The point defect Pb_{Ca}[0] in CaPbTi2O6 in P4mm (40-atom simulation cell) was studied in HSE, where its calculated largest spacing between adjacent energy levels near the Fermi level equals 3.273 eV and its calculated gap between the highest occupied and lowest unoccupied levels equals 3.273 eV.
a LiVSi2O6(110) slab in C2/c (t_film = 12.5 Å) was studied in GGA-PBEsol, where its surface energy per unit area equals 0.88 J m⁻².
a RhIn2(111) slab in Fm-3m (t_film = 3.6 Å) was studied in HISS, where its calculated E_gap equals 0.00 eV.
Within GGA-PBEsol, a substitutional vanadium impurity at the molybdenum site in Chevrel-phase NpMo6Se8 in R-3 (site fraction 1/12) is found to have a total spin magnetic moment of the cell of 7.334 Bohr magnetons and a maximum local spin moment of 3.514 Bohr magnetons.
Within B1WC, RbCuO in I4/mmm is found to have a calculated largest spacing between adjacent energy levels near the Fermi level of 2.587 eV and a calculated gap between the highest occupied and lowest unoccupied levels of 2.587 eV.
Within r²SCAN, the (11-20) surface of Ru3CuAl2 in P-3m1 (6.3 Å film) is found to have a workfunction of 4.75 eV.
Within HSEsol, a HfCoSi2(001) slab in Cmcm (t_film = 5.8 Å) is found to have a calculated E_gap of 0.00 eV.
Within r²SCAN, Y3NiIn3Si2 in P31m is found to have a lattice parameter a of 7.200 Å and a c of 4.224 Å.
The (11-20) surface of Tl2GeF6 in P-3m1 (5.8 Å film) was studied in HSE, where its calculated E_gap equals 5.89 eV.
Within GGA-PBEsol, In10Sn4Bi in I4/m is found to have a lattice parameter a of 11.16 Å and a c of 7.359 Å.
a KCdBiCl6(11-20) slab in P312 (t_film = 13.8 Å) was studied in HSE12s, where its electron affinity (EA) equals 3.39 eV.
Within GGA-PBEsol, the point defect Mn_{Fe} in FeCo3Ga2 in P4/mmm (site fraction 1/4) is found to have an energy of substitution of 0.01 eV.